formula	symmetry	theory	remark	top zone-centre optical mode [cm⁻¹]
Ga3AlP2As2	P3m1	DFT-r2SCAN	without LO-TO splitting	423